With DFT (LDA), we obtain for AlInO3 (space group R32) a computed electronic band gap of 2.39 eV.